Simulation summary

With r²SCAN + SOC, we obtain for GaGeTe [R-3m] a valence spin splitting of 0.00 meV, a valence spin splitting coefficient α of 0.00 eV Å, a conduction spin splitting of 0.00 meV and a conduction spin splitting coefficient α of 0.00 eV Å.
With r²SCAN + SOC, we obtain for Cl8NaPb2Tl [P2/m] a valence spin splitting of 0.00 meV, a valence spin splitting coefficient α of 0.00 eV Å, a conduction spin splitting of 0.00 meV and a conduction spin splitting coefficient α of 0.00 eV Å.
With r²SCAN + SOC, we obtain for InK2NaP2 [Ibam] a valence spin splitting of 0.00 meV, a valence spin splitting coefficient α of 0.00 eV Å, a conduction spin splitting of 0.00 meV and a conduction spin splitting coefficient α of 0.00 eV Å.
With r²SCAN + SOC, we obtain for C9H7Br2NO2 [Cc] a valence spin splitting of 0.00 meV and a conduction spin splitting of 0.00 meV.
Calculations on AuCs2CuF8 [Immm] with r²SCAN + SOC yield a valence spin splitting of 0.00 meV, a valence spin splitting coefficient α of 0.00 eV Å, a conduction spin splitting of 0.00 meV and a conduction spin splitting coefficient α of 0.00 eV Å.
Calculations on RbB3H8 [Cmcm] with r²SCAN + SOC yield a valence spin splitting of 0.00 meV, a valence spin splitting coefficient α of 0.00 eV Å, a conduction spin splitting of 0.00 meV and a conduction spin splitting coefficient α of 0.00 eV Å.
Calculations on Se4SnTl4 [P21/c] with r²SCAN + SOC yield a valence spin splitting of 0.00 meV, a valence spin splitting coefficient α of 0.00 eV Å, a conduction spin splitting of 0.00 meV and a conduction spin splitting coefficient α of 0.00 eV Å.
Calculations on Na3B7O12 [P-1] with r²SCAN + SOC yield a valence spin splitting of 0.00 meV, a valence spin splitting coefficient α of 0.00 eV Å, a conduction spin splitting of 0.00 meV and a conduction spin splitting coefficient α of 0.00 eV Å.
With r²SCAN + SOC, we obtain for C16H22Cl2N2O6PdS2 [P-1] a valence spin splitting of 0.00 meV, a valence spin splitting coefficient α of 0.00 eV Å, a conduction spin splitting of 0.00 meV and a conduction spin splitting coefficient α of 0.00 eV Å.
With r²SCAN + SOC, we obtain for C6H6O4 [P21/m] a valence spin splitting of 0.00 meV, a valence spin splitting coefficient α of 0.00 eV Å, a conduction spin splitting of 0.00 meV and a conduction spin splitting coefficient α of 0.00 eV Å.
With r²SCAN + SOC, we obtain for MgIn2S4 [P4122] a valence spin splitting of 0.00 meV and a conduction spin splitting of 0.00 meV.
With r²SCAN + SOC, we obtain for Ba3MoN4 [Pbca] a valence spin splitting of 0.00 meV, a valence spin splitting coefficient α of 0.00 eV Å, a conduction spin splitting of 0.00 meV and a conduction spin splitting coefficient α of 0.00 eV Å.